First-principles data

Compound & Case & Method & Remark & Result \\
\hline
polar orthorhombic (Pca21) HfO2 with Y on 6.25% of the cation sites and Nb on 6.25% of the cation sites & (001) film at -2% biaxial strain, one quasi-random Hf28Y2Nb2O64 cell, uniform polarization reversal with oxygen crossing the cation planes, through Pbcm & HSE06 on r2SCAN+rVV10 geometries & - & computed band gap (at the transition state) 4.7 eV \\
polar orthorhombic (Pca21) ZrO$_2$ with V on 12.5% of the cation sites and N on 6.25% of the anion sites & relaxed lattice parameters and positions (zero stress), one Zr$_{28}$V$_4$O$_{60}$N$_4$ SQS, no configurational averaging & DFT-LDA & not checked against measurements; the polar phase is strongly distorted; a more distorted form of the stress-free polar phase is lower & computed band gap (counting any defect levels) 2.1 eV \\
reaction Ti(CH2)(CH3)Cp2* → Ti(CH3)Cp2* + CH2* on Si/Ti-terminated Ti5Si3(0001) & - & harmonic transition-state theory on rev-vdW-DF2 & this method missed its lab check on barriers; a bond is so stretched that an adsorbate may be little more than its pieces; the program warned about an electronic state; an adsorbate's ring lies on the surface, and has nearly left its metal; the barrier may be far too high, as the path may not begin at the reactant's lowest pose & lg(k$_{fwd}$/s⁻¹) at 200 °C 0.2; lg(k$_{fwd}$/s⁻¹) at 300 °C 2.4; lg(k$_{fwd}$/s⁻¹) at 400 °C 3.9 \\
single He atom inserted into amorphous WSi$_2$ & single periodic cell, highest barrier point of the easiest cell-spanning diffusion path, surrounded by W at 2.05 Å, Si at 2.21 Å, Si at 2.36 Å, static energies without ZPE & PBEsol on rescaled r2SCAN geometries & not checked against measurements; for H in metallic glasses such barriers are mostly above the measured ones; a learned potential made the glass & activation energy for helium permeation per atom, relative to the gas 3.72 eV \\
amorphous-phase TiO$_2$ & reaction Ti-O + CH3OH → Ti-OCH3 + H-O of one molecule with one Ti-O bond, in the product structure for one 2.08 Å bond of the attacked TiO5 unit, selected for low transition-state energy, the leaving O bridging 2 Ti at an angle of 143° & r2SCAN+rVV10 & a learned potential made the glass; other bonds change too; the attacked bond doesn't fully break & distance of the departing oxygen atom from the attacked titanium atom 2.31 Å; separation between the Ti under attack and the incoming molecule's O 2.03 Å; O–H distance (O from the molecule, H the transferred atom) 2.65 Å; d(O_leaving–H_transferred) 0.99 Å \\
the transition state of the gas-phase protolysis Ti(OH)2Br2 + H2O → Ti(OH)3Br + HBr & singlet path & ωB97X-D3(BJ) & - & bond-forming H···Br distance 1.66 Å; Mayer's bond order for the nascent hydrogen-bromine bond 0.59 \\
surface reaction SiHCl$_3$(a) → SiCl$_3$(a) + H(a) on the Si termination of NbSi$_2$(10-12) in the presence of 13.7 preadsorbed Si atoms per nm² & slab area 1.53 × 10⁻¹⁴ cm² per cell & RPBE//rev-vdW-DF2 & the layer has a lower arrangement that the search missed; the surface itself rearranges; the reactant is unbound in this method, so this means little & intrinsic activation energy of the surface step, from the adsorbed reactant 0.72 eV \\
gas-phase silylation reaction RuF₅ + SiHCl₃ → Ru(SiCl₃)F₄ + HF & - & PBE0-D3(BJ)//ωB97X-D3(BJ) & not checked against measurements; a species has a lower, rearranged form & Δ$_r$H(298 K) -150.1 kJ/mol \\
Si(100)-(2×1), with one Br on each dimer atom & one impact of a neutral 35 eV Ar atom, incident along the normal, aimed at a point 0.1 Å from the highest atom, which is Br, on a line that passes 0.10 Å from Br 2.1 Å above the top and 0.70 Å from Si at the top, slab at 0 K, at the moment of the greatest force on the projectile & PBEsol on r2SCAN geometries & not checked against measurements; one trajectory, not a mean & potential energy V (zero for the slab at rest with the projectile far away) 23.51 eV \\
Ge(111), with one H on each top Ge atom & etch step (*Ge)GeH(OH)2 + HF(g) → *GeH + GeHF(OH)2(g) (HF breaking the last Ge-Ge back bond), 1.25 nm² cell & HSE06-D3(BJ)//r2SCAN+rVV10 with a ωB97M-V cluster correction & not checked against measurements & adsorption energy E$_{ads}$ before reaction (negative = exothermic) -0.46 eV; ΣE(isolated products) − ΣE(isolated reactants) -0.04 eV; reaction energy from separated reactants to adsorbed products -0.30 eV; desorption energy E$_{des}$ of the volatile product 0.26 eV \\
reaction Mo((CH3)3CN)2(N(CH3)2)2(g) + Si2H6(g) → MoSi2(s) + (CH3)3CNH2(g) + CH3C(CH2)CH3(g) + 2 CH3NCH2(g) + 7/2 H2(g) + 1/2 N2(g) & - & RPBE//rev-vdW-DF2 & this method missed its lab check, putting depositions too far uphill & ΔE$_{rxn}$ (electronic) -0.06 eV; reaction Gibbs energy at 200 °C with all gaseous species at partial pressures of 1 bar -4.28 eV; reaction Gibbs energy at 300 °C with all gaseous species at partial pressures of 1 bar -5.06 eV; reaction Gibbs energy at 400 °C with all gaseous species at partial pressures of 1 bar -5.84 eV \\
MgO(100) clean surface & reaction TiCl4 → TiCl3* + Cl* (dissociative adsorption), slab model with a 1.41 nm² lateral cell & r2SCAN+rVV10 & not checked against measurements & E$_{ads}$ before reaction (negative = bound) -2.31 eV; energy change from the separated reactants to the product, at the best site located -0.49 eV \\